* (2×1) reconstruction of clean Si(001), band of the Ge-H stretch of GeH bonded to three Si (one mode per cell) at the reacting site after the step PH3(g) → PH2* + H* (at the two atoms of one dimer (bare Si and bare Ge)), cell covering 2.4 square nanometres: PBEsol (remark: the product may have lower forms) harm. freq. 2016 cm⁻¹
* amorphous SiO2 surface model (OH coverage = 4.1 nm⁻²), band of the O-H stretch of OH bonded to Si (2 modes per cell) at the reacting site before the step O-H* + SiPh(OMe)3 → O-SiPh(OMe)2* + MeOH, cell covering 1.5 square nanometres: r2SCAN+rVV10 (remark: such values missed their lab check in r2SCAN+rVV10; one small patch, and a learned potential made the glass) intensity-weighted harmonic frequency ΣI_iω_i/ΣI_i 3842 cm⁻¹, Morse-corrected vibrational frequency 3657 cm⁻¹, harmonic frequency with H replaced by D 2798 cm⁻¹